Computed values

r²SCAN predicts that the (100) surface of FeIrPt6 (space group I4/mmm) (9.6 Å film) has a work function Φ of 5.46 eV.
BLYP predicts that the (100) surface of KAgSe (space group P4/nmm) (17.8 Å film) (remark: doubtful: it includes the strain energy of another functional's geometry) has a γ$_{surf}$ of 0.20 J/m².
rev-vdW-DF2 gives CrClBr2 (space group C2/m) a cell volume per atom of 25.2 Å3/atom.
vdW-DF-cx gives v$_{Au}^{0}$ in Ta$_4$AuSiC$_2$ (space group P$\bar{6}$m2, hexagonal) (32-atom cell) a DOS near E$_F$ (about ±0.4 eV) of 0.461 states/eV per atom.
DSH gives Se$_{Te}$ in NbTeBr$_3$ (space group P2/c, monoclinic) (1 in 8) a calculated maximum gap around the Fermi energy of 2.089 eV and a calculated gap between the highest occupied and lowest unoccupied levels of 2.089 eV.
GGA-PBEsol predicts that a (110)-oriented K$_3$NbO$_2$S$_2$ surface (space group Fmm2, orthorhombic) (10.3 Å film) has an ionisation energy of 5.40 eV.
BEEF-vdW gives the (11-20) surface of Y4Ag2InGa (space group R-3m) (12.8 Å film) (remark: doubtful: it includes the strain energy of another functional's geometry) a γ$_{surf}$ of 1.03 J/m².
TASK gives Y$_{i}^{0}$ in Y$_3$InN$_2$ (space group P6$_3$/mmc, hexagonal) (36-atom cell) a DOS near E$_F$ (about ±0.4 eV) of 0.239 states/eV per atom.
optB88-vdW predicts that the (100) surface of In3Sn (space group I4/mmm) (9.4 Å film) (remark: doubtful: it includes the strain energy of another functional's geometry) has a γ$_{surf}$ of 0.43 J/m².
r2SCAN+SOC predicts that CaMg$_5$Sc$_4$ (space group P4/mmm, tetragonal) has a DOS near E$_F$ (about ±0.4 eV) of 0.955 states/eV per atom.
r²SCAN predicts that a (11$\bar{2}$0)-oriented Th$_2$N$_2$Se surface (space group P$\bar{3}$m1, trigonal) (6.0 Å film) has a calculated bandgap of 1.72 eV.
HSE predicts that SrNiCuSi (space group P-6m2) has a DOS near E$_F$ (about ±0.2 eV) of 0.375 states/eV per atom.